DFT results

r²SCAN+rVV10 run on PdO2 (P-3m1, No. 164) finished: bulk-to-shear modulus ratio = 1.58, longitudinal wave velocity = 4.77 km s⁻¹, transverse sound velocity = 2.79 km s⁻¹, average speed of sound = 3.10 km s⁻¹, Debye temperature (ΘD) = 413 K, κL,min = 1.2 W/m-K
r²SCAN+rVV10 run on C14H12CdN8S2 (C2/c, No. 15) finished: bulk-to-shear modulus ratio = 3.28, longitudinal wave velocity = 3.50 km s⁻¹, transverse sound velocity = 1.63 km s⁻¹, average speed of sound = 1.84 km s⁻¹, Debye temperature (ΘD) = 245 K, κL,min = 0.75 W/m-K
DFT-r2SCAN run on NiAu2Zn (P4/mmm, No. 123) (remark: metallic, and in good metals electrons carry most of the heat) finished: bulk-to-shear modulus ratio = 3.46, longitudinal wave velocity = 3.91 km s⁻¹, transverse sound velocity = 1.79 km s⁻¹, average speed of sound = 2.01 km s⁻¹, Debye temperature (ΘD) = 245 K, κL,min = 0.69 W/m-K
DFT-r2SCAN run on Ba5Hf2N6 (P-1, No. 2) finished: bulk-to-shear modulus ratio = 2.22, longitudinal wave velocity = 3.86 km s⁻¹, transverse sound velocity = 2.05 km s⁻¹, average speed of sound = 2.29 km s⁻¹, Debye temperature (ΘD) = 245 K, κL,min = 0.57 W/m-K
r²SCAN+rVV10 run on Rb5Te3 (I4/m, No. 87) finished: bulk-to-shear modulus ratio = 1.71, longitudinal wave velocity = 2.68 km s⁻¹, transverse sound velocity = 1.53 km s⁻¹, average speed of sound = 1.70 km s⁻¹, Debye temperature (ΘD) = 146 K, κL,min = 0.27 W/m-K
DFT-r2SCAN run on CaRu4B4 (P42/n, No. 86) (remark: metallic, and in good metals electrons carry most of the heat) finished: bulk-to-shear modulus ratio = 2.64, longitudinal wave velocity = 6.84 km s⁻¹, transverse sound velocity = 3.43 km s⁻¹, average speed of sound = 3.85 km s⁻¹, Debye temperature (ΘD) = 496 K, κL,min = 1.4 W/m-K
DFT-r2SCAN run on TiRhAuZn (P4mm) (remark: metallic, and in good metals electrons carry most of the heat) finished: bulk-to-shear modulus ratio = 3.09, longitudinal wave velocity = 4.50 km s⁻¹, transverse sound velocity = 2.14 km s⁻¹, average speed of sound = 2.40 km s⁻¹, Debye temperature (ΘD) = 289 K, κL,min = 0.80 W/m-K
DFT-r2SCAN run on Ni5Ga (Cmmm, No. 65) (remark: metallic, and in good metals electrons carry most of the heat) finished: bulk-to-shear modulus ratio = 2.27, longitudinal wave velocity = 5.95 km s⁻¹, transverse sound velocity = 3.14 km s⁻¹, average speed of sound = 3.51 km s⁻¹, Debye temperature (ΘD) = 471 K, κL,min = 1.4 W/m-K
DFT-r2SCAN run on Ag5Zn4Ga (P4/mmm, No. 123) (remark: metallic, and in good metals electrons carry most of the heat) finished: bulk-to-shear modulus ratio = 4.39, longitudinal wave velocity = 3.82 km s⁻¹, transverse sound velocity = 1.59 km s⁻¹, average speed of sound = 1.80 km s⁻¹, Debye temperature (ΘD) = 214 K, κL,min = 0.62 W/m-K
DFT-r2SCAN run on Ba2Pt2InSn3 (Cm) (remark: metallic, and in good metals electrons carry most of the heat) finished: bulk-to-shear modulus ratio = 2.36, longitudinal wave velocity = 3.23 km s⁻¹, transverse sound velocity = 1.68 km s⁻¹, average speed of sound = 1.88 km s⁻¹, Debye temperature (ΘD) = 186 K, κL,min = 0.40 W/m-K
r²SCAN+rVV10 run on BaZrSe3 (Pnma) finished: bulk-to-shear modulus ratio = 1.76, longitudinal wave velocity = 3.95 km s⁻¹, transverse sound velocity = 2.25 km s⁻¹, average speed of sound = 2.50 km s⁻¹, Debye temperature (ΘD) = 247 K, κL,min = 0.52 W/m-K
DFT-r2SCAN run on Nb2Cu3Al (P63/mmc, No. 194) (remark: metallic, and in good metals electrons carry most of the heat) finished: bulk-to-shear modulus ratio = 2.18, longitudinal wave velocity = 5.95 km s⁻¹, transverse sound velocity = 3.17 km s⁻¹, average speed of sound = 3.55 km s⁻¹, Debye temperature (ΘD) = 438 K, κL,min = 1.2 W/m-K
DFT-r2SCAN run on Cu3VTe3Se (R3m) finished: bulk-to-shear modulus ratio = 1.64, longitudinal wave velocity = 3.31 km s⁻¹, transverse sound velocity = 1.92 km s⁻¹, average speed of sound = 2.13 km s⁻¹, Debye temperature (ΘD) = 217 K, κL,min = 0.47 W/m-K
r²SCAN+rVV10 run on AgAuSe4 (P21/m, No. 11) finished: bulk-to-shear modulus ratio = 2.09, longitudinal wave velocity = 2.92 km s⁻¹, transverse sound velocity = 1.58 km s⁻¹, average speed of sound = 1.76 km s⁻¹, Debye temperature (ΘD) = 183 K, κL,min = 0.41 W/m-K
r²SCAN+rVV10 run on Te2SO7 (Pmn21, No. 31) finished: bulk-to-shear modulus ratio = 1.82, longitudinal wave velocity = 4.01 km s⁻¹, transverse sound velocity = 2.26 km s⁻¹, average speed of sound = 2.51 km s⁻¹, Debye temperature (ΘD) = 312 K, κL,min = 0.83 W/m-K
DFT-r2SCAN run on CaMnGa4 (Pmma, No. 51) (remark: metallic, and in good metals electrons carry most of the heat) finished: bulk-to-shear modulus ratio = 1.50, longitudinal wave velocity = 4.36 km s⁻¹, transverse sound velocity = 2.59 km s⁻¹, average speed of sound = 2.87 km s⁻¹, Debye temperature (ΘD) = 325 K, κL,min = 0.77 W/m-K
DFT-r2SCAN run on Sr2RhO3 (Immm, No. 71) finished: bulk-to-shear modulus ratio = 1.75, longitudinal wave velocity = 5.81 km s⁻¹, transverse sound velocity = 3.31 km s⁻¹, average speed of sound = 3.68 km s⁻¹, Debye temperature (ΘD) = 444 K, κL,min = 1.1 W/m-K
r²SCAN+rVV10 run on Sr2AuAs (Fm-3m) finished: bulk-to-shear modulus ratio = 1.62, longitudinal wave velocity = 3.61 km s⁻¹, transverse sound velocity = 2.10 km s⁻¹, average speed of sound = 2.33 km s⁻¹, Debye temperature (ΘD) = 231 K, κL,min = 0.48 W/m-K
DFT-r2SCAN run on Pb2Pd(SeO3)2Cl2 (P21/c, No. 14) finished: bulk-to-shear modulus ratio = 2.51, longitudinal wave velocity = 3.05 km s⁻¹, transverse sound velocity = 1.56 km s⁻¹, average speed of sound = 1.75 km s⁻¹, Debye temperature (ΘD) = 197 K, κL,min = 0.49 W/m-K
DFT-r2SCAN run on LaPt4Al (Cmmm, No. 65) (remark: metallic, and in good metals electrons carry most of the heat) finished: bulk-to-shear modulus ratio = 2.97, longitudinal wave velocity = 4.18 km s⁻¹, transverse sound velocity = 2.02 km s⁻¹, average speed of sound = 2.27 km s⁻¹, Debye temperature (ΘD) = 256 K, κL,min = 0.66 W/m-K
r²SCAN+rVV10 run on SrB2Se6 (Cmce, No. 64) finished: bulk-to-shear modulus ratio = 2.58, longitudinal wave velocity = 3.18 km s⁻¹, transverse sound velocity = 1.61 km s⁻¹, average speed of sound = 1.80 km s⁻¹, Debye temperature (ΘD) = 185 K, κL,min = 0.42 W/m-K
DFT-r2SCAN run on NbFeNi (Imma) (remark: metallic, and in good metals electrons carry most of the heat) finished: bulk-to-shear modulus ratio = 2.32, longitudinal wave velocity = 5.86 km s⁻¹, transverse sound velocity = 3.07 km s⁻¹, average speed of sound = 3.43 km s⁻¹, Debye temperature (ΘD) = 432 K, κL,min = 1.2 W/m-K
DFT-r2SCAN run on TeO3 (Pnma, No. 62) finished: bulk-to-shear modulus ratio = 1.04, longitudinal wave velocity = 6.59 km s⁻¹, transverse sound velocity = 4.28 km s⁻¹, average speed of sound = 4.69 km s⁻¹, Debye temperature (ΘD) = 614 K, κL,min = 1.6 W/m-K
DFT-r2SCAN run on TiMn3Pt12 (P4/mmm, No. 123) (remark: metallic, and in good metals electrons carry most of the heat) finished: bulk-to-shear modulus ratio = 2.42, longitudinal wave velocity = 4.53 km s⁻¹, transverse sound velocity = 2.34 km s⁻¹, average speed of sound = 2.62 km s⁻¹, Debye temperature (ΘD) = 316 K, κL,min = 0.84 W/m-K
DFT-r2SCAN run on La2In3Al2 (C2/m, No. 12) (remark: metallic, and in good metals electrons carry most of the heat) finished: bulk-to-shear modulus ratio = 1.65, longitudinal wave velocity = 4.15 km s⁻¹, transverse sound velocity = 2.40 km s⁻¹, average speed of sound = 2.67 km s⁻¹, Debye temperature (ΘD) = 269 K, κL,min = 0.57 W/m-K
DFT-r2SCAN run on BaSr2IrO5 (Immm, No. 71) finished: bulk-to-shear modulus ratio = 2.00, longitudinal wave velocity = 5.37 km s⁻¹, transverse sound velocity = 2.94 km s⁻¹, average speed of sound = 3.28 km s⁻¹, Debye temperature (ΘD) = 394 K, κL,min = 1.0 W/m-K
r²SCAN+U run on Na2NiV2O4F6·2H2O (P21/c, No. 14) finished: bulk-to-shear modulus ratio = 1.88, longitudinal wave velocity = 5.20 km s⁻¹, transverse sound velocity = 2.90 km s⁻¹, average speed of sound = 3.23 km s⁻¹, Debye temperature (ΘD) = 440 K, κL,min = 1.3 W/m-K
r²SCAN+U run on MnCr2TiO6 (R3) finished: bulk-to-shear modulus ratio = 2.24, longitudinal wave velocity = 8.22 km s⁻¹, transverse sound velocity = 4.34 km s⁻¹, average speed of sound = 4.86 km s⁻¹, Debye temperature (ΘD) = 666 K, κL,min = 2.0 W/m-K
DFT-r2SCAN run on Hf2MoCo (P4/mmm, No. 123) (remark: metallic, and in good metals electrons carry most of the heat) finished: bulk-to-shear modulus ratio = 2.35, longitudinal wave velocity = 4.42 km s⁻¹, transverse sound velocity = 2.30 km s⁻¹, average speed of sound = 2.57 km s⁻¹, Debye temperature (ΘD) = 298 K, κL,min = 0.76 W/m-K
r²SCAN+rVV10 run on VTe4 (P4/nbm, No. 125) (remark: metallic, and in good metals electrons carry most of the heat) finished: bulk-to-shear modulus ratio = 2.38, longitudinal wave velocity = 2.98 km s⁻¹, transverse sound velocity = 1.55 km s⁻¹, average speed of sound = 1.73 km s⁻¹, Debye temperature (ΘD) = 169 K, κL,min = 0.36 W/m-K
r²SCAN+rVV10 run on Ba3SnTe4 (P4/mmm, No. 123) finished: bulk-to-shear modulus ratio = 1.85, longitudinal wave velocity = 3.34 km s⁻¹, transverse sound velocity = 1.87 km s⁻¹, average speed of sound = 2.08 km s⁻¹, Debye temperature (ΘD) = 180 K, κL,min = 0.33 W/m-K
DFT-r2SCAN run on ZrCr2Al5 (I4/mmm, No. 139) (remark: metallic, and in good metals electrons carry most of the heat) finished: bulk-to-shear modulus ratio = 1.32, longitudinal wave velocity = 7.07 km s⁻¹, transverse sound velocity = 4.34 km s⁻¹, average speed of sound = 4.79 km s⁻¹, Debye temperature (ΘD) = 568 K, κL,min = 1.4 W/m-K